Computed values

Compound	Symmetry	Theory	ΔE$_{f}$ [eV/atom]
Pt$_{2}$Cu$_{3}$Ga$_{2}$	R3m, #160	PBEsol	-0.13
CdHfN$_{2}$	I4$_{1}$/amd, #141	PET-MAD-S 1.6 (machine-learned potential)	-0.95